First-principles data

r²SCAN predicts that LiScCuAl (F-43m) has a theoretical density of 3.934 g cm⁻³, an average nearest-neighbour interatomic distance of 2.693 angstrom, a unit cell dimension a of 6.218 angstrom and an average nearest-neighbor distance at the 8-coordinate Cu site of 2.693 angstrom. r²SCAN gives La$_{3}$LuNa$_{4}$O$_{4}$ (I4mm, No. 107) a theoretical density of 3.704 g cm⁻³, an average nearest-neighbour interatomic distance of 2.667 angstrom, a unit cell dimension a of 5.835 angstrom, a c-axis lattice parameter of 19.69 angstrom and an average nearest-neighbor distance at the 5-coordinate Na site of 3.598 angstrom. r²SCAN predicts that Cu$_{4}$InSn (F$\bar{4}$3m, No. 216) has a theoretical density of 8.989 g cm⁻³, an average nearest-neighbour interatomic distance of 2.658 angstrom, a unit cell dimension a of 7.116 angstrom and an average nearest-neighbor distance at the 16-coordinate In site of 2.983 angstrom. GGA-PBEsol gives AlBAs2 (P-4m2) a theoretical density of 4.319 g cm⁻³, an average nearest-neighbour interatomic distance of 2.216 angstrom, a unit cell dimension a of 3.647 angstrom, a c-axis lattice parameter of 5.422 angstrom and an average nearest-neighbor distance at the 2-coordinate As site of 2.153 angstrom.